First-principles data

Within rev-vdW-DF2//r²SCAN+rVV10, AlEt3 adsorbed on Ge(100)-(2×1), with one H on each dimer atom (molecular adsorption, coverage 0.78 nm⁻²) (remark: not checked against measurements; counts from the monomer, though the vapour can be largely dimers) is found to have an adsorption energy (negative if bound) of -0.68 eV.